compound  case  theory  remark  length of the shortest germanium–silicon bond [Å]  longest Ge-Si bond distance [Å]  interatomic distance between bonded Ge atoms [Å]  Ge(surface)-Ti(adsorbate) bond distance [Å]
bare Si0.5Ge0.5(100), with buckled dimers (p(2×2))  surface Ge atom (bonded to 2 Si and Ge, and to Ti of the adsorbate; 0.3 Å below the adsorbate-free surface's top heavy atom; one of 2 alike) beside reacted TiCl4 (split into Cl3Ti (on Ge and Si) and Cl (on Si)), coverage 0.82 per nm²  r2SCAN+rVV10  one random arrangement of the alloy; other products may be lower  2.43  2.49  2.51  2.67